Relaxed structures from a DFT study of Si on C's site near the interface of nitrided SiO2 on 4H-SiC(11-20)

They can include metastable forms and reference structures, such as a clean host or a free molecule. Learned potentials proposed many of the starting structures, and made any amorphous part.

A periodic cell (C135H8N24O120Si215, charge +1, net moment 1 μB), relaxed in HSE06:
502
Lattice="10.6618 10.0772 0 -10.6618 10.0772 0 0.2082 1.0451 27.3764" pbc="T T T"
Si 4.798 5.424 0.497
C -7.962 12.123 0.5
Si 0.91 2.865 0.622
Si -0.833 5.398 0.645
Si -8.047 10.18 0.557
Si 2.625 10.257 0.607
C 2.722 12.209 0.582
Si -4.461 7.79 0.713
Si 6.251 7.882 0.73
C -4.343 9.658 0.702
C 6.32 9.729 0.712
Si -2.637 10.463 0.731
Si 8.031 10.509 0.736
Si 0.949 12.958 0.655
Si -0.709 15.457 0.693
N 0.731 4.638 0.779
Si 0.89 7.886 0.752
N 0.986 9.638 0.849
Si -4.381 12.893 0.793
Si 6.257 12.935 0.802
Si 4.579 15.354 0.795
Si 0.928 17.891 0.784
N -4.464 4.603 0.921
N -6.037 7.025 0.92
N -0.686 7.143 0.895
N 4.658 7.105 0.858
N -9.667 9.573 0.858
N -2.797 12.218 0.919
N 7.849 12.246 0.929
N -4.394 14.68 0.881
N 0.873 14.717 0.871
N -0.658 17.202 0.922
C 0.037 2.124 2.131
C -1.763 4.677 2.142
Si 1.537 5.368 2.14
C -7.041 9.65 2.124
C 3.617 9.656 2.132
C -1.72 14.74 2.138
Si 0.08 0.226 2.177
Si -1.76 2.788 2.193
Si 3.552 4.578 2.221
Si -3.526 5.281 2.225
C -3.465 7.164 2.167
C 1.821 7.212 2.205
C 7.212 7.187 2.17
Si -7.013 7.736 2.217
Si -1.696 7.8 2.195
Si 3.636 7.751 2.206
C -1.699 9.7 2.168
C 8.966 9.706 2.163
Si -5.248 10.276 2.21
Si 0.071 10.328 2.186
Si 5.376 10.352 2.215
C -5.267 12.145 2.248
C 0.04 12.211 2.151
Si -7.08 12.488 2.157
Si -1.746 12.848 2.192
Si 3.578 12.822 2.216
C 3.577 14.715 2.236
Si 1.817 15.342 2.219
Si -3.466 15.378 2.227
C 1.876 17.22 2.23
Si -1.669 17.88 2.2
C 5.342 12.227 2.263
Si 0.911 2.743 3.716
Si -0.888 5.289 3.749
Si -4.364 7.781 3.75
C -9.731 9.668 3.745
C -4.366 9.666 3.747
C 6.297 9.714 3.737
Si -7.953 10.244 3.736
Si -2.589 10.319 3.747
Si 2.717 10.302 3.721
Si 8.078 10.339 3.742
C -7.985 12.135 3.75
C 2.692 12.196 3.738
Si 0.918 12.829 3.738
Si -0.83 15.357 3.743
C 0.884 4.647 3.757
C -4.391 4.659 3.78
C -6.146 7.168 3.777
C -0.841 7.188 3.758
C 4.545 7.238 3.785
Si 0.938 7.822 3.763
Si 6.324 7.838 3.752
C 0.934 9.703 3.752
C -2.593 12.223 3.762
C 8.064 12.236 3.761
Si -4.381 12.826 3.775
Si 6.267 12.846 3.778
C -4.305 14.734 3.791
C 0.938 14.72 3.763
Si 4.485 15.346 3.777
C -0.83 17.256 3.763
Si 0.958 17.856 3.764
Si 4.649 5.381 3.946
Si 0.062 0.238 5.289
C 0.05 2.134 5.272
Si -1.725 2.763 5.3
C 3.606 4.643 5.324
C -1.74 4.65 5.291
Si -3.51 5.28 5.31
Si 1.824 5.29 5.277
C -3.486 7.171 5.288
C 1.846 7.183 5.277
C 7.186 7.181 5.285
Si -7.038 7.782 5.305
Si -1.717 7.802 5.298
Si 3.62 7.827 5.308
C -7.042 9.668 5.276
C -1.715 9.69 5.286
C 3.613 9.703 5.274
C 8.948 9.692 5.282
Si -5.266 10.305 5.28
Si 0.059 10.324 5.297
Si 5.396 10.326 5.284
C -5.278 12.206 5.289
C 0.052 12.213 5.288
C 5.38 12.215 5.299
Si -7.056 12.818 5.274
Si -1.716 12.837 5.304
Si 3.598 12.828 5.287
C -1.694 14.725 5.295
C 3.601 14.716 5.303
Si 1.828 15.348 5.3
Si -3.447 15.363 5.324
C 1.844 17.243 5.295
Si -1.702 17.882 5.299
Si 0.943 2.758 6.813
C -4.392 4.647 6.839
C 0.945 4.649 6.812
Si -0.832 5.282 6.822
C -6.154 7.167 6.837
C -0.821 7.176 6.822
C 4.507 7.176 6.83
Si -4.381 7.796 6.822
Si 0.952 7.8 6.823
Si 6.286 7.803 6.822
C -9.712 9.686 6.827
C -4.383 9.686 6.816
C 0.949 9.688 6.83
C 6.279 9.689 6.815
Si -7.938 10.314 6.819
Si -2.607 10.32 6.826
Si 2.721 10.325 6.825
Si 8.056 10.322 6.824
C -7.942 12.21 6.816
C -2.614 12.214 6.832
C 2.716 12.214 6.829
C 8.048 12.214 6.832
Si -4.389 12.837 6.829
Si 0.942 12.836 6.829
Si 6.27 12.839 6.834
C -4.381 14.729 6.831
C 0.95 14.723 6.836
Si -0.815 15.359 6.835
Si 4.495 15.35 6.838
C -0.819 17.253 6.828
Si 0.956 17.874 6.829
Si 4.502 5.28 6.862
C -3.486 7.175 8.347
C 1.844 7.173 8.347
C 7.177 7.176 8.347
C 0.055 2.135 8.35
Si -1.723 2.759 8.369
C -1.72 4.647 8.357
C 3.607 4.646 8.374
Si -3.495 5.282 8.366
Si 1.831 5.279 8.357
Si -7.043 7.798 8.369
Si -1.712 7.798 8.357
Si 3.617 7.802 8.369
C -7.049 9.689 8.358
C -1.715 9.687 8.358
C 3.612 9.69 8.359
C 8.948 9.688 8.356
Si -5.273 10.32 8.352
Si 0.059 10.318 8.375
Si 5.389 10.322 8.353
C -5.281 12.215 8.352
C 0.052 12.21 8.361
C 5.38 12.213 8.357
Si -7.056 12.834 8.366
Si -1.723 12.836 8.373
Si 3.605 12.837 8.372
C -1.718 14.725 8.362
C 3.608 14.724 8.368
Si -3.49 15.36 8.369
Si 1.836 15.356 8.368
C 1.845 17.25 8.355
Si -1.71 17.876 8.36
Si 0.061 20.395 8.371
Si 0.934 2.754 9.896
C 0.94 4.643 9.887
C -4.386 4.651 9.896
Si -0.835 5.275 9.897
Si 4.503 5.282 9.903
C -6.146 7.178 9.901
C -0.817 7.17 9.882
C 4.515 7.178 9.899
Si -4.371 7.801 9.883
Si 0.959 7.795 9.886
Si 6.291 7.802 9.883
C -9.712 9.685 9.916
C -4.38 9.689 9.876
C 0.95 9.684 9.918
C 6.282 9.689 9.876
Si -7.937 10.316 9.906
Si -2.604 10.319 9.898
Si 2.725 10.317 9.908
Si 8.058 10.32 9.896
C -7.949 12.211 9.906
C -2.618 12.213 9.906
C 2.712 12.212 9.911
C 8.045 12.213 9.904
Si -4.394 12.84 9.888
Si 0.934 12.831 9.903
Si 6.268 12.841 9.89
C -4.386 14.729 9.895
C 0.941 14.72 9.896
Si -0.834 15.352 9.902
Si 4.503 15.359 9.898
C -0.817 17.247 9.885
Si 0.96 17.872 9.889
C 0.043 2.128 11.427
C -1.736 4.64 11.436
C 3.621 4.656 11.429
Si -3.508 5.286 11.433
Si 1.836 5.268 11.419
C -3.478 7.182 11.405
C 1.856 7.174 11.401
C 7.184 7.182 11.405
Si -7.026 7.799 11.445
Si -1.692 7.8 11.416
Si 3.635 7.799 11.444
C -7.047 9.696 11.446
C -1.718 9.691 11.433
C 3.615 9.696 11.447
C 8.944 9.691 11.432
Si -5.261 10.324 11.407
Si 5.401 10.324 11.408
C -5.28 12.225 11.412
C 0.042 12.205 11.433
C 5.383 12.225 11.414
C -1.736 14.717 11.44
C 3.621 14.734 11.429
Si 1.837 15.345 11.425
Si -3.507 15.364 11.434
C 1.856 17.251 11.405
Si -1.692 17.877 11.418
Si -1.74 2.746 11.455
Si 0.058 10.308 11.472
Si -7.068 12.841 11.45
Si -1.741 12.823 11.458
Si 3.594 12.842 11.453
Si 0.058 20.386 11.469
Si -0.814 5.284 12.944
C -0.766 7.17 12.939
C -4.363 9.692 12.941
C 6.298 9.693 12.942
Si -0.815 15.361 12.949
C -0.766 17.247 12.942
Si 0.891 2.719 12.995
C 0.932 4.623 12.958
Si 4.483 5.29 12.988
C -6.102 7.172 13.005
C 4.559 7.172 13.003
Si -4.336 7.797 12.962
Si 1.001 7.789 12.956
Si 6.325 7.797 12.962
Si -7.954 10.337 12.992
Si -2.587 10.299 13.001
Si 2.708 10.338 12.993
Si 8.074 10.299 12.999
C -7.996 12.221 13.025
C -2.642 12.204 13.029
C 2.666 12.222 13.028
C 8.02 12.204 13.027
Si -4.41 12.848 12.967
Si 0.891 12.797 13
Si 6.252 12.848 12.969
C -4.394 14.738 13.006
C 0.932 14.701 12.964
C 6.268 14.738 13.006
Si 4.483 15.367 12.988
Si 1.001 17.866 12.959
C 0.954 9.677 13.067
C 0.954 19.755 13.065
N 2.02 7.104 14.212
N -5.441 12.219 14.235
N 5.222 12.218 14.238
N 2.021 17.182 14.217
N -0.088 2.002 14.301
N 3.49 4.625 14.293
N -3.329 7.137 14.252
N -1.646 9.577 14.331
N 9.014 9.578 14.329
N -0.088 12.079 14.306
N 3.491 14.703 14.295
N -3.33 17.214 14.252
Si -3.414 5.382 14.45
Si 1.884 5.372 14.388
Si -1.719 7.816 14.415
Si -5.315 10.458 14.356
Si 5.347 10.457 14.358
Si 1.883 15.45 14.394
Si -1.721 17.894 14.416
Si -1.666 2.767 14.518
C -1.659 4.67 14.527
Si -7.07 7.823 14.466
Si 3.59 7.823 14.463
C -7.011 9.688 14.465
C 3.651 9.688 14.465
Si -1.667 12.844 14.522
Si -7.019 12.952 14.454
Si 3.644 12.952 14.456
C -1.661 14.747 14.533
Si -3.416 15.46 14.452
Si -0.063 20.407 14.549
Si -0.061 10.33 14.554
H -7.519 10.044 15.37
H 3.144 10.043 15.37
O -4.322 10.123 15.572
O 6.336 10.115 15.576
O 0.921 5.161 15.702
O -1.013 7.112 15.722
O 0.918 15.241 15.708
O -1.017 17.191 15.725
O -4.193 4.94 15.793
H -2.243 12.35 15.79
H 8.42 12.351 15.787
O -4.199 15.022 15.795
Si -0.676 5.506 15.894
O -6.487 7.327 15.895
O 4.166 7.323 15.895
Si -0.68 15.585 15.9
O -7.512 12.602 15.981
O 3.149 12.604 15.983
O 0.443 9.909 16.073
O 0.436 19.98 16.066
O 4.152 4.681 17.105
O 4.16 14.758 17.105
Si -4.279 10.021 17.153
Si 6.371 10.01 17.157
Si -4.931 15.132 17.212
Si 5.739 15.127 17.211
O -1.111 5.069 17.387
Si -6.029 7.594 17.418
Si 4.616 7.593 17.419
Si -7.329 13.401 17.398
Si 3.337 13.403 17.398
O -1.118 15.154 17.395
O -5.53 9.116 17.61
O 5.107 9.119 17.609
O 7.738 9.319 17.595
O -2.9 9.35 17.583
Si 0.532 9.978 17.707
Si 0.52 20.045 17.7
O -4.829 6.563 17.752
O 5.821 6.568 17.753
O -4.266 11.494 17.763
O 6.399 11.483 17.765
O 0.4 1.437 18.111
O 1.898 3.571 18.066
O 0.415 11.525 18.119
O 1.906 13.66 18.07
O -4.262 14.082 18.23
O 6.406 14.073 18.227
O -8.731 9.408 18.255
O 1.939 9.418 18.271
O 3.407 7.324 18.453
O -6.446 12.591 18.495
O 4.219 12.587 18.492
O 3.424 17.408 18.453
O -0.607 19.234 18.546
O -0.595 9.168 18.555
Si 5.825 12.644 18.697
Si -4.84 12.651 18.699
Si 0.937 2.66 18.994
Si -0.794 5.018 18.966
Si -2.144 9.296 18.999
Si 8.509 9.281 19.004
Si 0.947 12.751 19.002
Si -0.792 15.105 18.974
O 0.43 6.022 19.325
Si -7.929 8.496 19.328
Si 2.726 8.486 19.34
O 0.432 16.114 19.318
O -0.357 3.529 19.409
O -0.349 13.617 19.414
O -2.767 8.029 19.776
O -2.771 18.1 19.803
O -2.056 5.491 19.872
O -2.41 10.593 19.942
O 8.247 10.585 19.936
O -2.045 15.571 19.898
O -6.738 9.316 20.043
O 3.927 9.28 20.068
O -4.363 12.416 20.207
O 6.298 12.41 20.206
O -8.875 12.244 20.271
O 1.799 12.268 20.282
O 1.772 7.885 20.503
O 1.786 17.97 20.496
Si 0.646 6.766 20.748
Si -2.242 6.858 20.737
Si 0.658 16.854 20.741
Si -2.227 16.938 20.766
Si 7.188 11.282 20.947
Si -3.472 11.291 20.95
O -0.779 7.375 21.232
O -0.762 17.469 21.234
Si -6.118 9.786 21.45
O -4.536 10.159 21.439
O 6.123 10.155 21.442
Si 4.544 9.779 21.465
Si -8.324 11.911 21.733
Si 2.339 11.922 21.745
O -6.931 11.123 21.815
O 3.72 11.11 21.819
O 1.016 5.7 21.917
O 1.028 15.781 21.902
O -3.233 6.62 21.981
O -3.193 16.701 22.033
O 8.034 12.031 22.112
O -2.629 12.05 22.112
O -6.387 8.599 22.512
O -9.488 11.044 22.466
O 1.16 11.067 22.469
O 4.302 8.603 22.55
O -8.016 13.24 22.613
O 2.661 13.237 22.638
O -1.005 4.104 22.651
O -0.983 14.186 22.664
O 6.97 14.288 22.89
Si -2.345 13.351 23.038
Si 8.291 13.351 23.02
O -3.659 14.307 22.96
Si 0.16 5.133 23.171
Si -3.866 5.788 23.226
Si 0.181 15.227 23.167
Si -3.818 15.885 23.294
O -5.396 6.305 23.488
O 5.309 6.325 23.565
Si -5.772 7.869 23.805
Si 4.934 7.899 23.845
O -0.496 6.329 24.008
O -0.482 16.433 23.987
O -4.343 8.542 24.077
O 6.385 8.541 24.091
Si -9.654 10.837 24.057
Si 1.009 10.854 24.06
Si 2.315 3.373 24.176
O 1.185 4.504 24.243
Si 2.316 13.467 24.198
O 1.213 14.625 24.244
O -0.536 10.708 24.441
O 10.117 10.77 24.427
O -8.828 9.55 24.53
O 1.908 9.604 24.514
O -3.027 5.98 24.605
O -2.095 12.844 24.563
O 8.521 12.872 24.558
O -2.977 16.082 24.678
O -8.977 12.105 24.807
O 1.628 12.143 24.817
O -1.827 8.249 24.986
O -3.122 10.514 25.026
Si -1.635 6.652 25.077
O -6.733 8.156 25.089
O 3.996 8.231 25.145
O 7.558 10.521 25.056
O -7.062 13.821 25.076
O 3.594 13.81 25.11
Si -1.559 16.737 25.123
O -1.768 18.338 25.062
Si -3.273 8.926 25.188
Si 7.442 8.934 25.212
Si -1.782 11.394 25.188
Si 8.876 11.437 25.194
Si -7.866 9.109 25.746
Si 2.834 9.194 25.764
O -1.282 6.145 26.573
O -3.754 8.377 26.625
O -7.289 10.409 26.596
O 3.378 10.501 26.622
Si -6.612 14.038 26.601
Si 4.04 14.067 26.635
O -1.131 16.206 26.594
O 6.927 8.395 26.652
H 0.399 3.565 26.763
O 4.162 5.627 26.765
O 1.862 8.4 26.792
O -1.502 11.388 26.776
O 9.169 11.44 26.779
O -5.061 13.555 26.84
H 0.414 13.692 26.798
O 1.851 18.403 26.8
O 5.591 13.55 26.852
O 4.107 15.691 26.864
H -4.685 11.058 27.199
H 5.987 11.109 27.196

A periodic cell (C135H8N24O120Si215), relaxed in HSE06:
502
Lattice="10.6618 10.0772 0 -10.6618 10.0772 0 0.2082 1.0451 27.3764" pbc="T T T"
Si 4.752 5.382 0.499
C -7.946 12.146 0.489
Si 0.928 2.876 0.623
Si -8.039 10.203 0.555
Si 2.626 10.255 0.612
C 2.723 12.21 0.585
Si -0.822 5.398 0.662
Si -4.46 7.795 0.718
Si 6.246 7.879 0.718
C -4.341 9.66 0.705
C 6.326 9.734 0.712
Si -2.638 10.468 0.737
Si 8.031 10.509 0.737
Si 0.95 12.959 0.66
Si -0.708 15.461 0.694
N 0.734 4.641 0.797
N 4.675 7.123 0.822
Si 0.896 7.876 0.764
Si -4.368 12.923 0.784
Si 6.261 12.935 0.806
N -4.345 14.691 0.83
Si 4.58 15.356 0.799
Si 0.931 17.9 0.787
N -4.463 4.605 0.924
N -6.036 7.027 0.922
N -0.687 7.145 0.899
N -9.661 9.582 0.858
N 0.989 9.634 0.854
N -2.788 12.215 0.923
N 7.854 12.249 0.93
N 0.876 14.718 0.872
N -0.653 17.206 0.923
C 0.043 2.127 2.133
Si 3.572 4.62 2.142
C -7.04 9.653 2.123
C 3.619 9.652 2.131
C -1.716 14.743 2.139
Si 0.083 0.232 2.177
Si -1.753 2.789 2.194
C -1.765 4.678 2.152
Si -3.524 5.282 2.229
Si 1.552 5.346 2.18
C -3.465 7.165 2.171
C 1.827 7.204 2.211
C 7.213 7.187 2.165
Si -7.013 7.744 2.217
Si 3.656 7.731 2.181
Si -1.694 7.8 2.199
C -1.698 9.699 2.171
C 8.969 9.708 2.162
Si -5.251 10.293 2.207
Si 0.073 10.325 2.188
Si 5.377 10.348 2.211
C -5.264 12.158 2.243
C 0.043 12.21 2.154
Si -7.079 12.537 2.163
Si 3.58 12.821 2.219
Si -1.745 12.851 2.192
C 3.577 14.715 2.238
Si 1.817 15.344 2.221
Si -3.479 15.37 2.195
C 1.878 17.223 2.232
Si -1.675 17.879 2.198
C 5.343 12.226 2.265
Si 0.915 2.748 3.72
Si -4.365 7.786 3.749
Si 6.318 7.824 3.744
C -9.73 9.668 3.746
C -4.367 9.671 3.747
C 6.297 9.709 3.736
Si -7.952 10.253 3.733
Si -2.59 10.323 3.746
Si 2.721 10.295 3.716
Si 8.077 10.336 3.74
C 2.694 12.194 3.74
Si 0.92 12.829 3.738
Si -0.834 15.357 3.739
C 0.859 4.648 3.778
C -4.393 4.66 3.784
Si -0.892 5.287 3.762
C -6.147 7.17 3.778
C -0.841 7.188 3.763
C 4.543 7.229 3.781
Si 0.944 7.817 3.761
C 0.935 9.701 3.755
C -7.984 12.133 3.75
C -2.593 12.225 3.764
C 8.065 12.235 3.763
Si -4.384 12.836 3.767
Si 6.268 12.845 3.779
C -4.315 14.737 3.782
C 0.938 14.72 3.765
Si 4.484 15.348 3.778
C -0.829 17.256 3.763
Si 0.956 17.858 3.763
Si 4.605 5.35 3.923
Si 0.061 0.238 5.287
C 0.048 2.132 5.277
Si -1.726 2.763 5.301
C 3.604 4.644 5.344
C -1.752 4.65 5.301
Si -3.515 5.281 5.314
Si 1.822 5.283 5.281
C -3.488 7.172 5.29
C 1.845 7.18 5.281
C 7.185 7.18 5.284
Si -7.04 7.785 5.303
Si -1.717 7.803 5.298
Si 3.623 7.818 5.297
C -7.043 9.668 5.277
C -1.716 9.691 5.288
C 3.613 9.7 5.274
C 8.947 9.691 5.282
Si -5.267 10.31 5.277
Si 0.06 10.323 5.295
Si 5.396 10.322 5.279
C -5.28 12.209 5.289
C 0.052 12.213 5.289
C 5.38 12.213 5.301
Si -7.06 12.824 5.271
Si -1.719 12.838 5.301
Si 3.598 12.826 5.286
C -1.698 14.726 5.294
C 3.6 14.716 5.305
Si 1.827 15.348 5.298
Si -3.459 15.36 5.309
C 1.843 17.243 5.297
Si -1.706 17.879 5.295
Si 0.942 2.758 6.814
C -4.397 4.647 6.843
C 0.94 4.648 6.822
Si -0.835 5.281 6.824
C -6.156 7.167 6.838
C -0.823 7.175 6.824
C 4.506 7.175 6.831
Si -4.382 7.798 6.821
Si 0.953 7.798 6.82
Si 6.283 7.799 6.816
C -9.713 9.685 6.828
C -4.384 9.687 6.817
C 0.948 9.687 6.832
C 6.278 9.687 6.816
Si -7.938 10.315 6.816
Si -2.608 10.321 6.824
Si 2.721 10.322 6.821
Si 8.055 10.32 6.821
C -7.944 12.21 6.819
C -2.615 12.215 6.834
C 2.715 12.212 6.83
C 8.045 12.213 6.835
Si -4.391 12.839 6.824
Si 0.941 12.836 6.827
Si 6.268 12.837 6.833
C -4.384 14.729 6.831
C 0.948 14.723 6.837
Si -0.819 15.358 6.83
Si 4.492 15.35 6.838
C -0.82 17.252 6.828
Si 0.954 17.874 6.826
Si 4.495 5.276 6.86
C -3.487 7.175 8.348
C 1.843 7.173 8.35
C 7.175 7.175 8.347
Si -5.274 10.321 8.349
Si 5.388 10.32 8.35
C 0.053 2.133 8.354
Si -1.724 2.758 8.368
C -1.724 4.646 8.362
C 3.606 4.647 8.383
Si -3.498 5.282 8.365
Si 1.831 5.277 8.358
Si -7.045 7.798 8.367
Si -1.712 7.798 8.356
Si 3.617 7.8 8.365
C -7.05 9.688 8.359
C -1.717 9.687 8.359
C 3.611 9.69 8.359
C 8.946 9.687 8.357
Si 0.059 10.317 8.373
C -5.282 12.215 8.353
C 0.051 12.209 8.361
C 5.378 12.212 8.359
Si -7.058 12.835 8.365
Si -1.725 12.836 8.37
Si 3.604 12.836 8.37
C -1.72 14.724 8.362
C 3.606 14.723 8.37
Si -3.493 15.359 8.363
Si 1.834 15.355 8.366
C 1.844 17.25 8.355
Si -1.712 17.875 8.356
Si 0.06 20.395 8.369
Si 0.933 2.753 9.896
C 0.938 4.642 9.892
C -4.388 4.651 9.898
Si -0.837 5.274 9.897
Si 4.501 5.281 9.903
C -6.147 7.178 9.902
C -0.818 7.17 9.884
C 4.514 7.178 9.901
Si -4.372 7.801 9.881
Si 0.959 7.794 9.884
Si 6.29 7.8 9.88
C -9.713 9.684 9.917
C -4.382 9.689 9.876
C 0.949 9.684 9.919
C 6.281 9.688 9.876
Si -7.938 10.316 9.904
Si -2.605 10.319 9.896
Si 2.724 10.316 9.905
Si 8.057 10.319 9.894
C -7.95 12.211 9.909
C -2.62 12.213 9.907
C 2.711 12.211 9.912
C 8.043 12.212 9.906
Si -4.395 12.841 9.886
Si 0.932 12.83 9.901
Si 6.267 12.84 9.889
C -4.387 14.729 9.896
C 0.939 14.719 9.896
Si -0.836 15.352 9.899
Si 4.501 15.358 9.897
C -0.818 17.247 9.885
Si 0.959 17.872 9.887
C 0.042 2.128 11.43
C -1.737 4.64 11.439
C 3.62 4.656 11.433
Si -3.509 5.286 11.432
Si 1.835 5.267 11.42
C -3.478 7.182 11.406
C 1.855 7.173 11.402
C 7.183 7.182 11.406
Si -7.027 7.798 11.442
Si -1.693 7.799 11.415
Si 3.635 7.798 11.442
C -7.047 9.695 11.447
C -1.719 9.691 11.434
C 3.614 9.695 11.448
C 8.943 9.691 11.432
Si -5.261 10.324 11.405
Si 5.4 10.323 11.406
C -5.281 12.225 11.413
C 0.041 12.205 11.433
C 5.381 12.224 11.416
Si -7.069 12.841 11.45
C -1.737 14.717 11.44
C 3.62 14.733 11.429
Si 1.835 15.344 11.423
Si -3.508 15.363 11.432
C 1.855 17.251 11.405
Si -1.693 17.876 11.416
Si -1.741 2.745 11.454
Si 0.057 10.308 11.47
Si -1.742 12.822 11.456
Si 3.593 12.841 11.451
Si 0.057 20.385 11.467
Si -0.815 5.283 12.945
C -0.766 7.17 12.94
C -4.364 9.692 12.941
C 6.297 9.692 12.942
Si -0.816 15.36 12.947
C -0.767 17.247 12.942
Si 0.89 2.719 12.995
C 0.931 4.623 12.961
Si 4.482 5.289 12.988
C -6.102 7.172 13.004
C 4.559 7.171 13.005
Si -4.337 7.797 12.96
Si 1.001 7.788 12.955
Si 6.324 7.796 12.961
Si -7.954 10.337 12.99
Si -2.587 10.298 12.999
Si 2.708 10.337 12.992
Si 8.074 10.298 12.997
C -7.997 12.221 13.027
C -2.643 12.203 13.029
C 2.665 12.221 13.029
C 8.019 12.203 13.028
Si -4.412 12.848 12.966
Si 0.89 12.796 12.998
Si 6.251 12.847 12.968
C -4.395 14.738 13.007
C 0.931 14.701 12.964
C 6.267 14.738 13.007
Si 4.482 15.366 12.986
Si 1.001 17.865 12.957
C 0.954 9.677 13.068
C 0.953 19.754 13.064
N 2.02 7.104 14.215
N -5.442 12.219 14.236
N 5.221 12.218 14.239
N 2.021 17.182 14.218
N -0.089 2.001 14.304
N 3.49 4.625 14.296
N -3.329 7.138 14.253
N -1.646 9.577 14.332
N 9.013 9.577 14.329
N -0.089 12.08 14.307
N 3.49 14.702 14.296
N -3.331 17.214 14.253
Si -3.414 5.382 14.449
Si 1.884 5.372 14.389
Si -1.719 7.816 14.414
Si -5.315 10.458 14.354
Si 5.347 10.457 14.356
Si 1.883 15.45 14.392
Si -1.721 17.893 14.414
Si -1.667 2.766 14.519
C -1.659 4.669 14.531
Si -7.07 7.823 14.462
Si 3.59 7.823 14.463
C -7.011 9.688 14.464
C 3.651 9.688 14.465
Si -1.668 12.844 14.52
Si -7.02 12.951 14.453
Si 3.643 12.952 14.455
C -1.662 14.747 14.532
Si -3.417 15.459 14.45
Si -0.063 20.405 14.547
Si -0.061 10.33 14.553
H -7.519 10.043 15.369
H 3.143 10.043 15.37
O -4.321 10.124 15.572
O 6.336 10.117 15.575
O 0.921 5.162 15.705
O -1.014 7.113 15.723
O 0.918 15.241 15.707
O -1.018 17.19 15.725
O -4.192 4.944 15.795
H -2.243 12.351 15.789
H 8.42 12.351 15.788
O -4.199 15.022 15.795
Si -0.676 5.507 15.895
O -6.484 7.326 15.892
O 4.164 7.326 15.897
Si -0.68 15.584 15.898
O -7.511 12.602 15.983
O 3.151 12.605 15.984
O 0.443 9.912 16.074
O 0.439 19.975 16.064
O 4.152 4.681 17.107
O 4.16 14.759 17.106
Si -4.279 10.022 17.152
Si 6.374 10.013 17.156
Si -4.931 15.132 17.211
Si 5.739 15.13 17.211
O -1.105 5.075 17.393
Si -6.031 7.596 17.414
Si 4.618 7.596 17.419
Si -7.329 13.4 17.398
Si 3.339 13.403 17.399
O -1.117 15.151 17.393
O -5.532 9.118 17.607
O 5.112 9.12 17.61
O 7.743 9.325 17.593
O -2.901 9.35 17.586
Si 0.534 9.981 17.708
Si 0.522 20.047 17.696
O -4.832 6.566 17.753
O 5.822 6.568 17.753
O -4.265 11.494 17.762
O 6.401 11.486 17.764
O 0.393 1.441 18.098
O 1.899 3.57 18.068
O 0.419 11.527 18.123
O 1.91 13.661 18.073
O -4.262 14.082 18.23
O 6.408 14.077 18.227
O -8.729 9.419 18.26
O 1.942 9.419 18.27
O 3.418 17.412 18.445
O 3.412 7.329 18.456
O -6.445 12.59 18.496
O 4.223 12.589 18.493
O -0.604 19.235 18.545
O -0.594 9.172 18.554
Si 5.829 12.647 18.698
Si -4.839 12.651 18.7
Si 0.935 2.656 18.991
Si -0.787 5.022 18.972
Si -2.143 9.298 19.001
Si 8.512 9.284 19.003
Si 0.951 12.752 19.007
Si -0.789 15.107 18.972
O 0.439 6.022 19.334
Si -7.927 8.498 19.328
Si 2.732 8.493 19.342
O 0.435 16.117 19.312
O -0.354 3.529 19.41
O -0.346 13.619 19.414
O -2.762 8.03 19.778
O -2.769 18.102 19.799
O -2.048 5.495 19.878
O -2.41 10.595 19.943
O 8.254 10.589 19.935
O -2.041 15.575 19.894
O -6.729 9.306 20.043
O 3.933 9.289 20.066
O -4.363 12.417 20.207
O 6.307 12.415 20.205
O -8.88 12.222 20.262
O 1.803 12.271 20.287
O 1.776 7.893 20.503
O 1.789 17.97 20.494
Si -2.235 6.862 20.743
Si 0.66 16.854 20.738
Si 0.654 6.771 20.756
Si -2.225 16.941 20.764
Si 7.198 11.289 20.949
Si -3.47 11.293 20.954
O -0.773 7.382 21.233
O -0.758 17.474 21.226
O -4.535 10.16 21.439
O 6.131 10.162 21.441
Si -6.115 9.781 21.453
Si 4.552 9.782 21.468
Si -8.333 11.895 21.729
O -6.934 11.115 21.81
O 3.728 11.115 21.817
Si 2.344 11.923 21.752
O 1.029 5.714 21.927
O 1.027 15.776 21.893
O -3.226 6.627 21.986
O -3.189 16.703 22.028
O 8.05 12.042 22.105
O -2.629 12.054 22.112
O -6.379 8.593 22.513
O 4.312 8.604 22.545
O -9.491 11.019 22.457
O 1.167 11.066 22.471
O -8.035 13.229 22.598
O 2.668 13.238 22.642
O -0.981 4.108 22.654
O -0.978 14.181 22.665
O 6.99 14.296 22.887
Si -2.35 3.281 23.02
Si -2.345 13.355 23.043
O -3.655 14.312 22.953
Si 0.182 5.137 23.185
Si -3.854 5.792 23.235
Si 0.183 15.226 23.165
Si -3.816 15.891 23.295
O -5.388 6.304 23.493
O 5.312 6.33 23.549
Si -5.766 7.868 23.813
Si 4.937 7.9 23.849
O -0.485 6.326 24.022
O -0.478 16.435 23.976
O -4.333 8.536 24.078
O 6.387 8.542 24.092
Si -9.657 10.827 24.053
Si 1.007 10.856 24.065
Si 2.329 3.36 24.173
O 1.22 4.515 24.247
Si 2.32 13.469 24.204
O 1.22 14.631 24.239
O -0.541 10.718 24.432
O 10.115 10.763 24.42
O -8.823 9.546 24.529
O 1.9 9.606 24.521
O -3.015 5.981 24.611
O -2.1 12.847 24.566
O 8.539 12.88 24.557
O -2.966 16.084 24.67
O -8.995 12.103 24.793
O 1.624 12.149 24.817
O -1.821 8.25 24.991
O -3.122 10.513 25.019
O 7.562 10.532 25.025
O -7.027 13.755 25.049
O -1.757 18.346 25.025
Si -1.624 6.653 25.092
O -6.728 8.161 25.091
O 3.992 8.246 25.133
O 3.597 13.811 25.115
Si -1.553 16.747 25.117
Si -3.267 8.927 25.194
Si 7.455 8.944 25.202
Si -1.786 11.397 25.192
Si 8.88 11.44 25.191
Si -7.862 9.117 25.752
Si 2.834 9.196 25.771
O 4.288 5.632 26.593
O -1.277 6.146 26.586
O -3.753 8.379 26.628
O 6.983 8.421 26.65
O -7.286 10.418 26.593
O 3.371 10.512 26.616
Si -6.565 14.063 26.564
Si 4.042 14.068 26.642
O -1.11 16.221 26.582
H 0.399 3.576 26.772
O 1.862 8.401 26.794
O -1.505 11.382 26.776
O 9.166 11.438 26.775
O -5.038 13.518 26.842
H 0.418 13.694 26.802
O 1.855 18.408 26.802
O 5.593 13.554 26.854
O 4.109 15.693 26.867
H -4.681 11.065 27.203
H 5.991 11.116 27.197
